Calculated properties

CuGaPd2 (I4/mmm, #139) by DFT-r2SCAN → C11 237 GPa, C12 139 GPa, C13 155 GPa, C33 205 GPa, C44 86.5 GPa, C66 75.4 GPa
As4NiPd (P21/c, #14) by DFT-r2SCAN → density of states at the Fermi energy 0.20 per eV per atom
H10NiO16P4 (P-1, #2) by r2SCAN+U+rVV10 → m*_DOS (electrons) 12 m0, effective DOS N_c (T = 300 K) 1.1e+21 cm^-3, ΔE to next CB (same spin) 0.09 eV, opposite-spin CB edge relative to the overall CB minimum 1.24 eV, m_h 12 m0, density of states effective mass of holes 6.6 m0
Mg4Ir3Zn (I4/mmm) by DFT-r2SCAN → ρλ product along the least favorable axis 15.5 ×10⁻¹⁶ Ω m²